NaMgF3 (101)/Cu2ZnSnS4 (001) interface, lattice match 3 by r²SCAN+rVV10 -> work of separation per unit area 0.645 J m-2, smallest cross-interface atomic separation 2.12 Å, interfacial dipole -0.530 eV